[PET-OMat-S (machine-learned potential)] GaS (space group P63/mmc), started as wurtzite: formation energy = -0.34 eV per atom [lab value: GaS (hexagonal, P63/mmc): formation enthalpy = -209.2 kJ/mol (298 K)]
[PBEsol] AsTe (space group Fm-3m), ε_[001] = +0.5%, uniaxial: volume = 25.1 Å³ per atom